{"compound": "an isolated pair of neutral F and Cd atoms", "system": "lowest electronic state found", "method": "scalar-relativistic r2SCAN", "HOMO level at 0.5 Å separation [eV]": -3.64, "HOMO level at 0.6 Å separation [eV]": -3.27, "HOMO level at 0.7 Å separation [eV]": -2.59, "HOMO level at 0.8 Å separation [eV]": -2.44, "HOMO level at 0.9 Å separation [eV]": -2.34, "HOMO level at 1 Å separation [eV]": -2.24}
{"compound": "P + Zr system (two neutral atoms in free space)", "system": "lowest electronic state found", "method": "scalar-relativistic r2SCAN", "HOMO level at 0.5 Å separation [eV]": -4.19, "HOMO level at 0.6 Å separation [eV]": -3.81, "HOMO level at 0.7 Å separation [eV]": -4.03, "HOMO level at 0.8 Å separation [eV]": -4.73, "HOMO level at 0.9 Å separation [eV]": -3.59, "HOMO level at 1 Å separation [eV]": -3.47}
{"compound": "La + W system (two neutral atoms in free space)", "system": "lowest electronic state found", "method": "scalar-relativistic r2SCAN", "HOMO level at 0.4 Å separation [eV]": -3.65, "HOMO level at 0.45 Å separation [eV]": -2.76, "HOMO level at 0.5 Å separation [eV]": -2.54, "HOMO level at 0.6 Å separation [eV]": -1.74, "HOMO level at 0.7 Å separation [eV]": -3.88, "HOMO level at 0.8 Å separation [eV]": -2.83}
{"compound": "an isolated pair of neutral F and Ar atoms", "system": "lowest electronic state found", "method": "scalar-relativistic r2SCAN", "HOMO level at 2.4 Å separation [eV]": -10.08}